Simulation summary

anisotropic Eliashberg theory in PBEsol predicts that rhombohedral Ti₂AsTe₂ (R3̄m) has a superconducting temperature by anisotropic Eliashberg theory of 0.0 K.